Computed values

Formula	Symmetry	System	Method	Remark	Result
Al2O3 (amorphous)	-	one Ar atom, guest at the transition state, in the ring of 5 Al and 5 O forming one cell's bottleneck, centered 1.9 Å from the nearest atom of the guest-free glass, with a closest Ar–Al contact of 2.46 Å	r2SCAN+rVV10	a learned potential made the glass; bonds of the glass change	Bader charge of Ar -0.07 e; largest displacement of an atom of the glass 1.53 Å; strain energy of the glass 3.02 eV; strain energy that stays once the gas is removed 2.25 eV
hydroxylated α-cristobalite SiO2(101) (single silanols, 4.9 OH/nm²)	-	C atom (in C4H12NSi; bonded to N and 3 C) of the adsorbed product of the step O-H* + SiH2(NHtBu)2 → O-SiH2(NHtBu)* + tBuNH2, adsorbate coverage of 0.61 per nm²	r2SCAN ΔSCF on r2SCAN+rVV10 geometries	not checked against measurements; the product may have lower forms	core-level C 1s binding-energy shift (relative to C bonded to N and 3 C in gaseous SiH2(NHtBu)2) 0.29 eV; initial-state part of the C 1s shift (relative to C bonded to N and 3 C in gaseous SiH2(NHtBu)2) 0.78 eV; final-state (screening) part of the C 1s shift (relative to C bonded to N and 3 C in gaseous SiH2(NHtBu)2) -0.49 eV
clean InP(001)-2×4 with mixed dimers	-	reaction PH2C(CH3)3(g) → PHC(CH3)3* + H* (dissociative adsorption; PHC(CH3)3 goes to the In atom and H to the P atom) at the two atoms of one dimer (bare In and bare P), 2.77 nm² cell	r2SCAN+rVV10	not checked against measurements	adsorption energy before reaction (negative if bound) -1.03 eV; reaction energy (from the separated reactants to the product) -0.87 eV
gas-phase reaction AuMe(C2Me2) → AuMe + butyne	-	C2Me2: 2-butyne, butyne: 2-butyne	a collision-limit estimate on PBE0-D3(BJ)	not checked against measurements	log10 of an upper bound on the high-pressure rate constant in s⁻¹ (200 °C) 3.6; log10 of an upper bound on the high-pressure rate constant in s⁻¹ (300 °C) 5.9; log10 of an upper bound on the high-pressure rate constant in s⁻¹ (400 °C) 7.4
Al-substituted m-phase ZrO2 (P21/c) with an Al cation fraction of 6.25% and a compensating O-vacancy fraction of 1.56%	-	epitaxially strained to the (001) plane of the polar phase at +2% biaxial strain, in its own lowest-energy orientation, single Zr30Al2O63 SQS	r2SCAN+rVV10	-	mean Born effective charge of Al 3.33 e; mean Born effective charge of Zr 5.23 e; mean Born effective charge of O -2.60 e
gaseous TiOI	-	name: iodooxotitanium	ωB97M-V//ωB97X-D3(BJ)	not checked against measurements; probably a little low, as the bonds to iodine come out too short	anion vertical detachment energy 1.60 eV
monoclinic HfO2	P21/c	interstitial Fe, charge +2, spin 2, about Ci symmetry, nucleus: Hf with 7 O at 2.03 to 2.24 Å, 3.79 Å from the atom with the most spin, mean of 2 alike	DD-PBE0 on HSE06 geometries	-	net spin on the atom (in its Voronoi cell) 0.004 electrons
OsW2B2	Pnnm	crystal structure from r2SCAN, cell edges c, a, b in order of increasing length	r2SCAN + Boltzmann transport with a constant mean free path	this method missed its lab check; the mean Hall coefficient's sign depends on the scattering that is assumed; the bands' parts of the mean Hall coefficient nearly cancel, so unequal scattering could change even its sign	ordinary weak-field Hall coefficient at 295 K (negative if electron-like) (field along a) 0.456 ×10⁻¹⁰ m³/C; ordinary weak-field Hall coefficient at 295 K (negative if electron-like) (field along b) 1.07 ×10⁻¹⁰ m³/C; ordinary weak-field Hall coefficient at 295 K (negative if electron-like) (field along c) 0.000 ×10⁻¹⁰ m³/C; ordinary weak-field Hall coefficient at 295 K (negative if electron-like) (averaged over directions) 0.509 ×10⁻¹⁰ m³/C
osmium	P63/mmc	unsupported Ø 0.48 nm nanowire with [10-10] axial orientation, made, periodic cell containing 6 atoms	PBEsol on rescaled r2SCAN geometries	not checked against measurements	excess energy over the bulk crystal (0 K) 3.141 eV/atom; excess energy per nominal surface area (0 K) 4.29 J/m²
the gas-phase ion-pair formation e⁻ + Ir(NMe2)3 → Ir(NMe2)2⁺ + NMe2⁻ + e⁻	-	-	B2GP-PLYP-D3(BJ)//ωB97X-D3(BJ)	not checked against measurements; a ground state's spin is unsure	thermochemical threshold energy at 0 K 9.84 eV
indium gallium zinc oxide	R3m	tantalum at the gallium position (TaGa), ordered cell, defect charge +2, defect density 1e20 cm⁻³, scattering by free carriers not included	PBEsol (partly with r2SCAN force constants) + T-matrix and Boltzmann transport	the same calculation in r2SCAN missed its lab check on dopants that give free carriers; the defect's scattering is probably a little low; the real, disordered material conducts heat much less well	mean phonon-defect scattering rate from the force-constant change alone (0.5 THz) 0.013 ns⁻¹; mean phonon-defect scattering rate from the force-constant change alone (1 THz) 0.18 ns⁻¹; mean phonon-defect scattering rate from the force-constant change alone (1.5 THz) 0.86 ns⁻¹; mean phonon-defect scattering rate from the force-constant change alone (2 THz) 3.2 ns⁻¹; mean phonon-defect scattering rate from the force-constant change alone (3 THz) 41 ns⁻¹; mean phonon-defect scattering rate from the force-constant change alone (4 THz) 60 ns⁻¹
adsorbed CH3F on the Ni-terminated (100) surface of δ-Ni2Si (axis convention b < a < c)	-	-	optB88-vdW//rev-vdW-DF2	the same calculation in rev-vdW-DF2 missed its lab check	adsorption energy (negative if bound) -0.42 eV; formation energy (against CH4(g), HF(g) and H2(g)) 0.66 eV
gaseous SiOI2	-	name: diiodooxosilicon	binary-encounter-Bethe (BEB) theory on Hartree-Fock orbitals with an ωB97M-V threshold	not checked against measurements	peak total electron-impact ionization cross section 13.1 Å²; electron energy at the peak of the ionization cross section 64 eV
reaction Ru(C2H5)(Cp)* → Ru(C2H5)* + (Cp)* on Ru(10-15)	-	-	RPBE//rev-vdW-DF2	-	activation barrier from the adsorbed reactant 0.22 eV
amorphous Ta2O5 with 4.7 OH per nm²	-	reaction O-H* + MoF6 → O-MoF5* + HF, 1.27 nm² cell	r2SCAN+rVV10	one patch of a glass that a learned potential made; other bonds change too; the slab has a lower form	length of the new Mo-O bond in the product 1.76 Å
gas-phase bond fission of GaHBr yielding GaBr + H	-	-	B2GP-PLYP-D3(BJ)//ωB97X-D3(BJ)	not checked against measurements	bond dissociation energy at 0 K 0.92 eV
molybdenum disilicide	I4/mmm	silver at the silicon position (AgSi)	LAK + defect scattering theory	not checked against measurements; only the initial slope, as a whole at.% may add far less; may not be converged with the cell's size	residual resistivity in the dilute limit (averaged over directions) 163 μΩ cm per at.%
amorphous ternary oxide containing indium and zinc in a mole ratio of 1 to 2	-	In atom (neighbours O at 2.07, 2.12, 2.14, 2.19 and 2.24 Å; nearest metal Zn at 3.04 Å; 3.31 Å from the defect) at interstitial H (charge 0; as H on metal; nearest metals Zn at 1.7 Å, Zn at 1.8 Å, Zn at 2.5 Å, Zn at 3.1 Å and In at 3.3 Å)	r²SCAN	a learned potential made the glass; the structure isn't a minimum in HSE06; this method's Ga and In couplings were 30 to 70% too small in two measured radicals; the isotropic part lacks core polarization; this form is never the stable one in HSE06	isotropic ¹¹⁵In hyperfine coupling -50.6 MHz; principal ¹¹⁵In hyperfine value (smallest in size) -49.7 MHz; principal ¹¹⁵In hyperfine value (middle in size) -50.3 MHz; principal ¹¹⁵In hyperfine value (largest in size) -51.8 MHz
Mn_4 cluster on 1L-MoS2	-	minimum-energy configuration found, non-reacted with the surface	GGA-PBEsol	the same calculation in r2SCAN+rVV10 missed its lab check; rests on an intact structure that is metastable against reacting with the surface; its magnetic state differs between methods	binding energy per atom against isolated adatoms (positive if bound) 1.09 eV; energy to detach one atom as an isolated adatom 1.22 eV; binding energy per atom against free atoms (positive if bound) 2.47 eV; energy to split into adsorbed clusters of 2 and 2 atoms 1.68 eV
gaseous P(SH)2	-	name: bis(sulfanyl)phosphorus	ωB97M-V without VV10//ωB97X-D3(BJ)	not checked against measurements	mean static electronic polarizability 10.8 Å³
vacuum-separated ZrO2 (110) slab containing 6 cation planes and constructed from the tetragonal structure (space group P42/nmc)	-	symmetry-constrained bare 1×2 slab, indexed to a 3.6 × 3.6 × 5.2 Å cell	r2SCAN+rVV10	not checked against measurements; keeps its phase only while its symmetry is held	mean cation Bader charge in cation layer 1 (counted from the surface, mean of both faces) 2.60 e; mean cation Bader charge in cation layer 2 (counted from the surface, mean of both faces) 2.67 e; mean cation Bader charge in cation layer 3 (counted from the surface, mean of both faces) 2.69 e
P-for-S substitution in a freestanding monolayer of GaS	-	-	HSE	a charge is only barely stable; such values missed their lab check	transition level above valence band (+1/0) 0.05 eV; transition level below conduction band (+1/0) 3.18 eV; transition level relative to the vacuum level (+1/0) -6.72 eV
wurtzite MgO with 6 Be for Mg in 16 formula units	-	most stable configuration found, fully relaxed cell, P1 symmetry	r2SCAN+rVV10	not checked against measurements; the wurtzite cell's phonons weren't tested	shortest lattice constant 3.106 Å; middle lattice constant 3.214 Å; longest lattice constant 4.405 Å; volume per formula unit 18.77 Å³; largest displacement from an ideal site 0.35 Å
1,5-cyclooctadiene adsorbed on bare Cu(111)	-	undissociated, 1.14 molecules/nm²	r2SCAN+rVV10	-	shortest nonbonded distance from adsorbate H to surface Cu 2.38 Å
gas-phase bond fission of HfFCl2 yielding HfFCl + Cl	-	-	B2GP-PLYP-D3(BJ)//ωB97X-D3(BJ)	not checked against measurements	bond dissociation energy at 0 K 5.20 eV
originally adsorbate-free β-Si3N4(10-10) with 4.5 × 10¹⁴ N atoms/cm² each replaced by 3 F	-	reaction N(surface) + 3/2 F2(g) → 3 F(surface) + 1/2 N2(g), 1.32 nm² surface cell	HSE06//r2SCAN+rVV10	not checked against measurements; a rebuilt layer, which a real surface needn't reach	mean reaction energy (from zero up to this coverage) -13.27 eV
NiAs-type SnCu	P63/mmc	-	r2SCAN with spin–orbit coupling	not checked against measurements	product ρλ of resistivity and mean free path (constant mean free path, along a) 8.81 ×10⁻¹⁶ Ω m²; product ρλ of resistivity and mean free path (constant mean free path, along c) 10.3 ×10⁻¹⁶ Ω m²; product ρλ of resistivity and mean free path (constant mean free path, averaged over directions) 9.26 ×10⁻¹⁶ Ω m²
gaseous CuCl(SMe2)	-	name: chloro(dimethyl sulfide)copper	ωB97M-V//ωB97X-D3(BJ)	not checked against measurements; the double hybrid and the other functionals disagree	adiabatic ionization energy 8.81 eV; adiabatic electron affinity (the anion is rearranged) 1.07 eV
HfF4(100) with a single extra HfF4 formula unit	-	reaction Hf* + 4 F* + 2 SiBr4(g) → HfF2Br2(g) + 2 SiFBr3(g) at the added Hf atom (originally bonded to 6 F), 1.52 nm² surface cell	r2SCAN+rVV10	this method missed its lab check on which materials etch	overall reaction energy per atom removed 1.38 eV
reaction NH2OH + Hf(OH)3(OHf(OH)3) → Hf(OH)3(ONH2) + Hf(OH)4 in aqueous solution	-	1 M undissociated species in pure water, implicit solvent only	PBE0-D3(BJ)/SMD//B3LYP-D4	checked against only a few measurements	Gibbs energy of reaction at 25 °C -10.5 kJ/mol
NiSi2	-	(223) surface, fluorite structure, unreconstructed, terrace ending in a whole Si-Ni-Si layer, vicinal to (111), second lowest-energy edge termination in PBEsol at midway chemical potentials, whose least coordinated atom is Si with 5 neighbours, with 1 more Si atom per period than the crystal and its terraces would have	RPBE on rescaled PBEsol geometries	not checked against measurements	work function 4.55 eV
a 2-atom Cu cluster on bare AlN(10-10)	-	lowest form found, unreacted with the surface	HSE06+D3(BJ)//r2SCAN+rVV10	the same calculation in r2SCAN+rVV10 missed its lab check; the flat form isn't level	binding energy per atom against isolated adatoms (positive if bound) 0.45 eV; energy to detach one atom as an isolated adatom 0.90 eV; binding energy per atom against free atoms (positive if bound) 2.63 eV